First-principles data

formula, case, theory, remark, result
amorphous InGaZnO4 of low density (4.75 g/cm³), "O atom (of a hydroxyl; neighbours In at 2.23 Å (which has 5 O), In at 2.26 Å (5 O), Zn at 2.37 Å (4 O); H at 0.966 Å; 0.97 Å from the defect) at interstitial H (charge +1; as a hydroxyl; nearest metals In at 2.7 Å, In at 2.8 Å, Zn at 2.9 Å, In at 3.2 Å and In at 3.6 Å), 1 eV broadening, energy scale calibrated to ZnO's measured peak", r²SCAN with a full core hole, such values missed their lab check; a learned potential made the glass; includes a lasting rearrangement of the glass, onset of the O K-edge absorption (where the cross-section reaches 0.25 Mb) 532.98 eV; centroid of the O K-edge absorption (over 528 to 548 eV) 538.74 eV; peak energy of the O K-edge absorption (1st of 3 peaks) 534.6 eV; peak energy of the O K-edge absorption (2nd of 3 peaks) 538.9 eV; peak energy of the O K-edge absorption (3rd of 3 peaks) 541.3 eV
HF on clean amorphous HfO2, "coverage 0.84 per nm², intact", r²SCAN+rVV10, "one small patch, and a learned potential made the glass; at best metastable, as a reacted form is lower in r2SCAN+rVV10", deformation energy of the surface 0.42 eV; deformation energy of the adsorbate 0.22 eV; interaction energy of the deformed adsorbate and surface -1.49 eV; nonlocal dispersion term of the adsorption energy -0.15 eV; zero-point energy change on adsorption 0.05 eV; highest harmonic wavenumber of the adsorbate 2204 cm-1
sulfur–niobium neutral-atom pair in isolation, "lowest electronic state found, spin-unrestricted", scalar-relativistic Hartree-Fock, unlike r2SCAN's, net number of unpaired spins (0.2 Å apart) 3; net number of unpaired spins (1 Å apart) 5; net number of unpaired spins (1.1 Å apart) 5; net number of unpaired spins (1.2 Å apart) 5
bare W(110) surface, "reaction butanal → C4H7O* + H* (by C-H scission), 1.13 nm² cell", r²SCAN+rVV10, -, C-H distance at the transition state (a bond that the reaction breaks) 1.56 Å; lower bound on the transition state's imaginary frequency 949 cm-1; zero-point correction to the transition-state energy (relative to the separated reactants) -0.17 eV
bare Ru(0001) surface, "reaction Ru(tmm)(CO)3 → C7H5O3Ru* + H* (by C-H scission; Ru(tmm)(CO)3 = tricarbonyl(trimethylenemethane)ruthenium) at a full inhibitor layer of butanethiol (bound by BuSH → C4H9S* + ½ H2; 5.7 per nm²), less one molecule per cell,, 1.57 nm² cell, gas at 10 Pa", transition-state theory on optB88-vdW//r²SCAN+rVV10, not checked against measurements; an unconfirmed saddle; assumes that the H is carried off; with estimated vibrations, "log10 of the net rate per site in s⁻¹, ignoring competing reactions (150 °C) -8.0; log10 of the net rate per site in s⁻¹, ignoring competing reactions (250 °C) -6.7; log10 of the net rate per site in s⁻¹, ignoring competing reactions (350 °C) -5.8"
ZrCl4 on rutile SnO2(110) with a fluorinated surface of 4.7 terminal and 4.7 bridging F per nm², "coverage 0.78 per nm², intact", r²SCAN+rVV10, "not checked against measurements; partly dissociated, with a bond stretched by over 18%; depends on the slab's thickness; a bond of the surface opens", adsorption energy (negative if bound) -1.43 eV
monoclinic zirconium dioxide, Co dopant on a Zr site (CoZr), r²SCAN, -, Bader charge of the Co atom (defect charge +3) 1.66 e; Bader charge of the Co atom (defect charge +2) 1.69 e; Bader charge of the Co atom (defect charge +1) 1.75 e; Bader charge of the Co atom (defect charge -1) 1.69 e; Bader charge of the Co atom (defect charge -2) 1.40 e; Bader charge of the Co atom (defect charge -3) 1.00 e
the gas-phase dissociative electron attachment e⁻ + CaI2 → CaI + I⁻, -, CCSD(T)//ωB97X-D3(BJ), not checked against measurements, thermochemical threshold energy at 0 K 0.71 eV
the reaction Ir(CO)3* + AlH3Cl* → IrH(CO)3* + AlH2Cl* on Ir(111), -, r²SCAN+rVV10//rev-vdW-DF2, this method puts whole depositions too far uphill; a bond is so stretched that an adsorbate may be little more than its pieces, reaction energy (each species adsorbed separately) 0.21 eV
amorphous 2:1:1 indium-gallium-zinc oxide, "Zn atom (neighbours O at 1.95, 1.99, 2.03 and 2.46 Å; H at 1.70 Å; nearest metal Zn at 2.92 Å; 1.7 Å from the defect) at an O vacancy holding one H (charge +1; as H on metal; the missing O was bonded to 1 In, 1 Ga and 2 Zn; nearest metals In at 1.9 Å, Zn at 2.0 Å, Zn at 2.1 Å, Ga at 2.2 Å and Ga at 3.6 Å)", HSE06 on r²SCAN geometries, such values missed their lab check; a learned potential made the glass, quadrupole coupling C_Q of ⁶⁷Zn -23.8 MHz; field-gradient asymmetry η 0.73
Si3Ge (space group P-4m2) in which As replaces 6.25% of the Ge atoms (7.5×10²⁰ cm⁻³), "ordered alloy, periodic array of neutral dopants, at the undoped r2SCAN lattice, no spin-orbit coupling", LAK on r²SCAN geometries, the same calculation in HSE06 missed its lab check, optical effective mass along c (undoped host with as many electrons in rigid bands) 0.439 m_e; optical effective mass perpendicular to c (undoped host with as many electrons in rigid bands) 0.465 m_e
gas-phase dissociative electron attachment e⁻ + Zr(NMe2)(OH) → Zr(OH)⁻ + NMe2, -, B2GP-PLYP-D3(BJ)//ωB97X-D3(BJ), not checked against measurements; a ground state's spin is unsure; spin-contaminated, thermochemical threshold energy at 0 K 3.45 eV
gas-phase ion-pair formation e⁻ + SiEt(OMe)2 → Si(OMe)2⁺ + C2H5⁻ + e⁻, -, ωB97M-V//ωB97X-D3(BJ), not checked against measurements, thermochemical threshold energy at 0 K 10.22 eV
zinc-blende Si0.5Ge0.5, "Cu interstitial defect (Cu_{i}), an ordered alloy, charge 0, spin 1/2, about Td symmetry, nucleus: Si with 4 Ge at 2.40 Å, 7.21 Å from the atom with the most spin, mean of 4 alike", DD-PBE0 on HSE06 geometries, "probably depends on the cell's size; rough, as it's sensitive to the k-mesh; the isotropic part lacks core polarization", isotropic ²⁹Si hyperfine coupling a -9.56 MHz; axial ²⁹Si hyperfine coupling b (A∥ = a + 2b) -0.07 MHz
gaseous SnH2(NHMe2), name: (dimethylamine)dihydridotin, CCSD(T)//ωB97X-D3(BJ), not checked against measurements, vertical ionization energy 7.64 eV; adiabatic ionization energy 7.13 eV; adiabatic electron affinity (the anion is in loosely held pieces) 0.42 eV; anion vertical detachment energy (the anion is in loosely held pieces) 1.43 eV
"wurtzite AlN with 41.7% Sc on the cation sublattice, the Sc atoms occupying only every other basal plane", "stress-free, Al28Sc20N48 cell", r²SCAN+rVV10, -, static permittivity perpendicular to c (at fixed strain) 10.07; static permittivity along c (at fixed strain) 11.85
"HfO2 in the tetragonal P42/nmc structure with Lu replacing 12.5% of the cations, charge-balanced by vacancies on 3.12% of the O sites", "stress-free, one quasi-random Hf28Lu4O62 cell", HSE06, "not checked against measurements; the tetragonal cell is distorted, and is tetragonal only on average", shortest edge of the pseudocubic cell 5.116 Å; middle edge of the pseudocubic cell 5.116 Å; longest edge of the pseudocubic cell 5.126 Å
the gas-phase ion-pair formation e⁻ + NiCpH → NiCp⁺ + H⁻ + e⁻, -, CCSD(T)//ωB97X-D3(BJ), not checked against measurements, thermochemical threshold energy at 0 K 8.97 eV
"bare, distorted (100) surface of cubic TaN", "surface Ta atom (bonded to 5 N, and to Cl of the adsorbate; 0.6 Å below the adsorbate-free surface's top heavy atom) beside reacted Cl2 (split into 2 × Cl (on Ta)), coverage 0.65 per nm²", r²SCAN+rVV10, "the thin slab distorts; the surface is metastable, as it has a lower form; other products may be lower", shortest bond length Ta-N 2.21 Å; longest bond length Ta-N 2.36 Å; bond length Ta-Cl (to the adsorbate) 2.41 Å
α-germanium, "F interstitial defect neighboring a F interstitial defect (F_{i}–F_{i}), at the measured lattice, charge 0, atom: Ge with 2 F at 1.94 to 2.15 Å and 3 Ge at 2.42 to 2.44 Å, 1.9 Å from the defect", r²SCAN ΔSCF, such values missed their lab check; one k-point can split like atoms by about 0.3 eV, core-level Ge 2p binding-energy shift (relative to the perfect crystal) 0.74 eV; initial-state part of the Ge 2p shift (relative to the perfect crystal) 0.44 eV; final-state (screening) part of the Ge 2p shift (relative to the perfect crystal) 0.30 eV
c-boron nitride, "B vacancy (VB), charge -1, spin 1, about Cs symmetry, nucleus: N with 4 B at 1.56 to 1.59 Å, 2.45 Å from the atom with the most spin, mean of 4 alike", HSE06, -, net p spin on the atom (in its PAW sphere) 0.029 electrons
gas-phase dissociative electron attachment e⁻ + Sn(CH2SiMe3)Cl3 → Sn(CH2SiMe3)Cl2⁻ + Cl, -, PBE0-D3(BJ)//ωB97X-D3(BJ), not checked against measurements, thermochemical threshold energy at 0 K 0.64 eV
reaction Ti(CH3CH(CH3)O)3(NH3)* → Ti(CH3CH(CH3)O)2(NH3)* + CH3CH(CH3)O* on N/Ti-terminated TiN(100), -, optB88-vdW//rev-vdW-DF2, this method puts whole depositions too far uphill, reaction energy (each species adsorbed separately) 0.99 eV
gas-phase dissociative electron attachment e⁻ + TaCl5(NMe3) → TaCl5⁻ + NMe3, -, B2GP-PLYP-D3(BJ)//ωB97X-D3(BJ), not checked against measurements, thermochemical threshold energy at 0 K -1.25 eV